DFT results

HSE06 gives the (010) surface of InGa4As4Sb (Cm) (8.2 Å film) a mean nearest-neighbor separation of 2.482 Å, a slab thickness between the outermost nuclei of 6.974 Å and a minimum interatomic distance of 2.423 Å.
HISS predicts that a film with its surfaces parallel to the (11-20) planes of SrCuAs (roughly 8 angstroms thick, using the ordered phase's crystallographic axes, outermost arsenic atoms replaced by bismuth) (remark: doubtful: this k-mesh is coarse for a metal) has a work function Φ of 3.27 eV.
r2SCAN+SOC predicts that BaInAs (Pnma, no. 62) has a heat of formation of -1.02 eV atom⁻¹.
PBEsol predicts that a (010)-oriented Y2S3 surface (Pnma, no. 62) (film thickness 5.7 Å) has a surface energy per unit area of 0.96 J/m^2.
PBEsol predicts that Sb substituting for As (site 2 of 3) in La2VRh3As4 (C222) (1 in 12) (remark: doubtful: it relaxed to a cell whose proportions differ from the given one's by over 8%) has a DOS near EF (about ±0.4 eV) of 0.559 states/eV per atom, a spin polarization ratio near the Fermi energy of 14.66 %, a cell spin magnetic moment of 4.953 μ_B and a largest on-site spin moment of 1.553 μ_B.
r2SCAN+SOC predicts that PbCuTe2 (P4/nmm, no. 129) has a DOS near EF (about ±0.4 eV) of 0.284 states/eV per atom.
PBEsol gives AgLi2AsTe4 (I-42m) a cell length a of 6.224 Å, a unit cell dimension c of 12.10 Å, a crystallographic density Dx of 5.010 g cm⁻³, a mean nearest-neighbor separation of 2.636 Å and an average distance d_avg from Li to the 4 nearest atoms of 2.661 Å.
HSE06 predicts that substitutional Lu on the Sc site in ScAgZrSe4 (Imma, no. 74) (1 of 4 replaced) has a theoretical largest gap near EF of 0.991 eV and a theoretical HOMO-LUMO energy gap ΔEHL of 0.991 eV.
HSE06+D3(BJ) predicts that Bi7SbO4S8 (I4mm, no. 107) (remark: doubtful: it includes the strain energy of another functional's geometry) has an alloy formation enthalpy from the P4/nmm parent compounds Bi2OS2 and Sb2OS2 of -2.823 meV/atom.
PBEsol predicts that substitutional Mn on the Au site in Au2AgAlTe4 (I-42m, no. 121) (1 of 8 replaced) has a DOS near EF (about ±0.4 eV) of 0.491 states/eV per atom, a spin polarization ratio near the Fermi energy of 6.51 %, a cell spin magnetic moment of 3.9 μ_B and a largest on-site spin moment of 3.966 μ_B.
PBEsol gives the (10-11) surface of hcp Ag (P63/mmc) (4.4 Å film) a work function Φ of 4.66 eV. As measured, Ag (phase not stated) has a work function of 4.26 eV (relatively uncertain, photoemission).
SevenNet-0 (machine-learned potential) predicts that Pu2AsP (P4/mmm, no. 123) has a V/N of 24.2 A^3/atom.